First-principles data

- monoclinic HfO₂ [P2₁/c], Ta interstitial (Taᵢ), charge -2, spin 1/2, about C1 symmetry, nucleus: O with 4 Hf at 2.15 to 2.27 Å and 1 Ta at 2.22 Å, 2.22 Å from the atom with the most spin: DFT-HSE06 (remark: this charge is never the stable one; the sign means little, as η is near 1) oxygen-17 quadrupole coupling constant (QCC) 1.78 MHz, EFG asymmetry (V_xx − V_yy)/V_zz 0.95
- HfSiO₄ [I4₁/amd], Si antisite on the Hf site (Si_Hf), charge +2, spin 1, about C1 symmetry, nucleus: O with 1 Si at 1.72 Å and 1 Hf at 2.38 Å, with the most spin: r2SCAN on HSE06 geometries (remark: a lower, rearranged state exists) oxygen-17 quadrupole coupling constant (QCC) -12.0 MHz, integrated spin magnetization in the atom's Voronoi volume 0.765 electrons
- ZrSiO4 [I41/amd], vacancy of O, charge -1, spin 1/2, about Cs symmetry, nucleus: O with 1 Si at 1.63 Å and 2 Zr at 2.14 to 2.26 Å, 3.98 Å from the atom with the most spin, mean of 2 alike: PBEsol on HSE06 geometries (remark: the sign means little, as η is near 1) oxygen-17 quadrupole coupling constant (QCC) -2.42 MHz
- Si, pair made of the O interstitial and the H interstitial (Oᵢ–Hᵢ), charge 0, spin 1/2, about Cs symmetry, nucleus: O with 2 Si at 1.62 to 1.65 Å, part of the defect, 2.99 Å from the atom with the most spin: r2SCAN on HSE06 geometries (remark: this charge is never the stable one; probably depends on the cell's size) oxygen-17 quadrupole coupling constant (QCC) -4.40 MHz, integrated spin magnetization in the atom's Voronoi volume 0.013 electrons
- InGaZnO4 [P2/m], Ir on Ga's site, Ga and Zn ordered in rows, charge +3, spin 1/2, about Cs symmetry, nucleus: O with 1 Ir at 1.79 Å, 1 Ga at 2.10 Å and 1 Zn at 2.22 Å, 1.79 Å from the atom with the most spin, mean of 2 alike: r2SCAN on HSE06 geometries oxygen-17 quadrupole coupling constant (QCC) 7.54 MHz, integrated spin magnetization in the atom's Voronoi volume 0.145 electrons
- low quartz (SiO₂), pair made of the H interstitial and the H interstitial (Hᵢ–Hᵢ), charge -1, spin 1/2, about C2 symmetry, nucleus: O with 2 Si at 1.60 to 1.63 Å, 2.78 Å from the atom with the most spin, mean of 2 alike: r2SCAN on HSE06 geometries (remark: this charge is never the stable one) oxygen-17 quadrupole coupling constant (QCC) -5.24 MHz, integrated spin magnetization in the atom's Voronoi volume 0.009 electrons
- monoclinic ZrO₂, interstitial Zr (Zrᵢ), charge +3, spin 1/2, about C1 symmetry, nucleus: O with 4 Zr at 2.03 to 2.25 Å, 2.03 Å from the atom with the most spin: r2SCAN on HSE06 geometries oxygen-17 quadrupole coupling constant (QCC) -2.03 MHz, integrated spin magnetization in the atom's Voronoi volume 0.029 electrons
- rutile (TiO₂), Cu atom occupying a Ti lattice site (Cu_Ti), charge +2, spin 5/2, about C1 symmetry, nucleus: O with 3 Ti at 1.91 to 2.03 Å, 3.51 Å from the atom with the most spin, mean of 2 alike: PBEsol on HSE06 geometries (remark: a lower, rearranged state exists; not a gapped ground state in this method; the sign means little, as η is near 1) oxygen-17 quadrupole coupling constant (QCC) 0.82 MHz
- beta-Ga2O3 [C2/m], Fe on Ga's site next to interstitial H, charge +1, spin 5/2, on the Ga site with 6 O at a mean 2.00 Å, about Cs symmetry, nucleus: O with 2 Ga at 1.84 to 1.96 Å and 1 Fe at 1.92 Å, 1.92 Å from the atom with the most spin, mean of 2 alike: r2SCAN on HSE06 geometries oxygen-17 quadrupole coupling constant (QCC) 3.75 MHz, integrated spin magnetization in the atom's Voronoi volume 0.181 electrons
- alpha-Al₂O₃, Al vacancy (V_Al), charge +3, spin 2, about C1 symmetry, nucleus: O with 4 Al at 1.87 to 1.99 Å, 2.31 Å from the atom with the most spin: r2SCAN on HSE06 geometries (remark: a lower, rearranged state exists; the state is in doubt; the ground state is unsure) oxygen-17 quadrupole coupling constant (QCC) 3.01 MHz, integrated spin magnetization in the atom's Voronoi volume 0.144 electrons
- cubic Y2O3 [Ia-3], vacancy of O, charge -1, spin 1/2, about C1 symmetry, nucleus: O with 4 Y at 2.21 to 2.29 Å, 4.54 Å from the atom with the most spin: PBEsol on HSE06 geometries (remark: the sign means little, as η is near 1) oxygen-17 quadrupole coupling constant (QCC) 1.05 MHz
- rutile SnO₂ [P4₂/mnm], Fe atom occupying a Sn lattice site (Fe_Sn), charge +1, spin 3/2, about D2h symmetry, nucleus: O with 1 Fe at 1.90 Å and 2 Sn at 2.12 to 2.15 Å, 1.9 Å from the atom with the most spin, mean of 4 alike: r2SCAN on HSE06 geometries (remark: the ground state is unsure) oxygen-17 quadrupole coupling constant (QCC) 6.86 MHz, integrated spin magnetization in the atom's Voronoi volume 0.052 electrons